{"formula": "Co2Pd3Si10", "sg": "Immm", "xc": "PET-OMat-S (machine-learned potential)", "maximum phonon frequency at Γ (simulation cell) [cm⁻¹]": 369.1}
{"formula": "Ca3La6B2CSn3", "sg": "C2/m", "xc": "PET-OMAD-S (machine-learned potential)", "maximum phonon frequency at Γ (simulation cell) [cm⁻¹]": 394.9, "mixing energy relative to CaLa2CSn and CaLa2BSn in the P4/mmm structure [meV atom⁻¹]": -0.894}